Computed values

When the band of the rock of CH3 bonded to Al (mixed with the motion of the slab's own bonds; 3 modes per cell) at the reacting site after the step O-SiMe3* + AlMe3 → O-AlMe2* + SiMe4 (earlier: SiMe3(NMe2) binds at O-H and loses NMe2 as HNMe2) on α-cristobalite SiO2(101) surface with 4.9 single silanol groups per nm² (simulation cell of 1.6 nm²) is calculated with r2SCAN+rVV10 (remark: such values missed their lab check in r2SCAN+rVV10; the product may have lower forms; less sure, as it couples to atoms that were held), the harmonic wavenumber (intensity-weighted mean) is 617 cm-1 and the harmonic wavenumber with D in place of H is 499 cm-1.